Calculated properties

At the RPBE on rescaled rev-vdW-DF2 geometries level, the ScSi(010) slab with one Mg atom substituted at the Si site 5.4 Å below its Sc-terminated surface (axes c < a < b) (remark: the same calculation in rev-vdW-DF2 missed its lab check on pure metals) shows a substitution energy E_sub (Mg on the Si site, elemental solid reference states) of 2.29 eV.
At the rev-vdW-DF2 level, Rh-doped stepped Mo(321) (one dopant atom on the Mo site 0.7 Å below the surface) (remark: this method missed its lab check on pure metals) shows a substitution energy E_sub (Rh on the Mo site, elemental solid reference states) of -0.28 eV and an energy of segregation from the corresponding site 4.0 Å deep to this site (negative if favorable) of -0.74 eV.
According to rev-vdW-DF2, Sn in place of one Ti atom 0.6 Å below the Si/Ti-terminated C54-TiSi2(131) surface (axes a < b < c, Sn relaxes off the site) (remark: this method missed its lab check on pure metals) has a substitution energy referenced to solid α-Sn and solid Ti of 2.33 eV and an energy of segregation from the corresponding site 4.6 Å deep to this site (negative if favorable) of -1.76 eV.
At the rev-vdW-DF2 level, Rh-doped ferromagnetic Ni(100) (one Ni site substituted, 5.2 Å below the surface) (remark: this method missed its lab check on pure metals) shows a Rh-for-Ni substitutional energy E_subst (reference states: pure solid Rh, pure ferromagnetic solid Ni) of 0.15 eV.
According to RPBE on r2SCAN geometries, Y on Ta's site in amorphous Ru37Ta37N26 (mean over sites) (remark: not checked against measurements; a learned potential made the glass; only 2 sites gave a value) has an E_sub with μ_Y and μ_Ta set to the bulk elements of -0.03 eV.
According to r²SCAN, Mg on Nb's site in amorphous NbN (mean over sites) (remark: not checked against measurements; a learned potential made the glass) has an E_sub with μ_Mg and μ_Nb set to the bulk elements of 0.53 eV.
According to r²SCAN, substitutional silver on an ruthenium site in a-Ru72B28 (mean value over the sites sampled) (remark: not checked against measurements; a learned potential made the glass) has an E_sub with μ_Ag and μ_Ru set to the bulk elements of 1.46 eV.
At the RPBE on r2SCAN geometries level, substitutional gold on an ruthenium site in a-Ru50Ti50 (mean value over the sites sampled) (remark: not checked against measurements; a learned potential made the glass) shows an E_sub with μ_Au and μ_Ru set to the bulk elements of 0.21 eV.
According to r²SCAN, substitutional potassium on an tungsten site in a-W50Si20N30 (mean value over the sites sampled) (remark: not checked against measurements; a learned potential made the glass; the glass settled further at some sites) has an E_sub with μ_K and μ_W set to the bulk elements of 3.35 eV.
According to RPBE on rescaled rev-vdW-DF2 geometries, one magnesium atom incorporated substitutionally on the silicon sublattice of tetragonal MoSi2 at 2.3 Å below the Mo/Si-terminated (110) surface (remark: the same calculation in rev-vdW-DF2 missed its lab check on pure metals) has a substitution energy E_sub (Mg on the Si site, elemental solid reference states) of 1.59 eV and an energy of segregation from the corresponding site 4.5 Å deep to this site (negative if favorable) of 0.08 eV.
According to BEEF-vdW on rescaled rev-vdW-DF2 geometries, a single Ag_Ti substitution 2.2 Å below the (100) surface of TiN (remark: the same calculation in rev-vdW-DF2 missed its lab check on pure metals; run without spin, though it may be magnetic) has a substitution energy E_sub (Ag on the Ti site, elemental solid reference states) of 6.30 eV and an energy of segregation from the corresponding site 4.2 Å deep to this site (negative if favorable) of -0.36 eV.
At the rev-vdW-DF2 level, Cu(110) with one Cu atom 1.2 Å below the surface replaced by Rh (remark: this method missed its lab check on pure metals) shows a substitution energy E_sub (Rh on the Cu site, elemental solid reference states) of 0.05 eV and an energy of segregation from the corresponding site 3.7 Å deep to this site (negative if favorable) of 0.10 eV.
At the RPBE on rescaled rev-vdW-DF2 geometries level, H in place of one Ni atom 3.8 Å below the Ni-terminated δ-Ni2Si(100) surface (axes b < a < c, H sits at the side of the vacancy, whose formation is included) (remark: the same calculation in rev-vdW-DF2 missed its lab check on pure metals; the clean slab may be magnetic) shows an E_sub(H_Ni), references ½ H2 gas and FM solid Ni of 1.87 eV.
According to r2SCAN+rVV10 on rescaled rev-vdW-DF2 geometries, Hf in place of one Si atom 3.3 Å below the Ni/Si-terminated NiSi(010) surface (axes b < a < c) (remark: the same calculation in rev-vdW-DF2 missed its lab check on pure metals) has a substitution energy E_sub (Hf on the Si site, elemental solid reference states) of 0.38 eV and an energy of segregation from the corresponding site 5.0 Å deep to this site (negative if favorable) of -0.43 eV.
According to PBEsol on r2SCAN geometries, Ta on Ti's site in amorphous Ru50Ti50 (mean over sites) (remark: not checked against measurements; a learned potential made the glass; only 1 site gave a value) has an E_sub with μ_Ta and μ_Ti set to the bulk elements of 0.45 eV.
According to r2SCAN+rVV10 on rescaled rev-vdW-DF2 geometries, Ni_Ti in TiSi(210) (Si/Ti-terminated, site depth 0.8 Å) (lattice parameters b < c < a) (remark: the same calculation in rev-vdW-DF2 missed its lab check on pure metals) has a Ni-for-Ti replacement energy (reference states: ferromagnetic solid for Ni, elemental solid for Ti) of 1.69 eV and an energy of segregation from the corresponding site 5.1 Å deep to this site (negative if favorable) of -0.73 eV.
According to BEEF-vdW on rescaled rev-vdW-DF2 geometries, Rh_Ti in Ti5Si3(0001) (Si/Ti-terminated, site depth 5.1 Å) (remark: the same calculation in rev-vdW-DF2 missed its lab check on pure metals) has a substitution energy E_sub (Rh on the Ti site, elemental solid reference states) of 0.35 eV.
According to BEEF-vdW on rescaled rev-vdW-DF2 geometries, a single Hf_N substitution 4.8 Å below the N-terminated (10-11) surface of ε-TaN (Hf moves off-site on relaxation) (remark: the same calculation in rev-vdW-DF2 missed its lab check on pure metals; metastable, as a structure with a displaced host atom lies over 1 eV lower) has a replacement energy of N by Hf, with solid Hf as the Hf source and gaseous NH3 minus 3/2 H2 as the N reservoir of 10.58 eV.
At the RPBE on rescaled rev-vdW-DF2 geometries level, magnesium replacing one silicon atom in the topmost atomic plane of the cobalt/silicon-terminated (110) surface of CoSi2 (remark: the same calculation in rev-vdW-DF2 missed its lab check on pure metals) shows a substitution energy E_sub (Mg on the Si site, elemental solid reference states) of 0.20 eV and an energy of segregation from the corresponding site 3.8 Å deep to this site (negative if favorable) of -0.97 eV.
At the RPBE on rescaled rev-vdW-DF2 geometries level, Rh(110) with one Rh atom 1.2 Å below the surface replaced by Pd (remark: the same calculation in rev-vdW-DF2 missed its lab check on pure metals) shows a substitution energy E_sub (Pd on the Rh site, elemental solid reference states) of 0.20 eV and an energy of segregation from the corresponding site 5.2 Å deep to this site (negative if favorable) of -0.09 eV.
At the r²SCAN level, substitutional potassium on an nickel site in a-Ni60Nb40 (mean value over the sites sampled) (remark: not checked against measurements; a learned potential made the glass; only 2 sites gave a value) shows an E_sub with μ_K and μ_Ni set to the bulk elements of 5.73 eV.
According to r²SCAN, Ti on Zr's site in amorphous Cu50Zr50 (mean over sites) (remark: not checked against measurements; a learned potential made the glass; only 1 site gave a value) has an E_sub with μ_Ti and μ_Zr set to the bulk elements of 0.20 eV.
At the r²SCAN level, substitutional lithium on an tantalum site in a-TaB2 (mean value over the sites sampled) (remark: not checked against measurements; a learned potential made the glass) shows an E_sub with μ_Li and μ_Ta set to the bulk elements of 0.83 eV.
According to rev-vdW-DF2, H_Al in Al3Ti(110) (Al termination, depth 1.1 Å) (H off-centre in the vacancy, vacancy formation energy included) (remark: this method missed its lab check on pure metals) has a replacement energy of Al by H, with ½ H2(g) as the H source and solid Al as the Al reservoir of 1.69 eV and an energy of segregation from the corresponding site 4.0 Å deep to this site (negative if favorable) of -0.27 eV.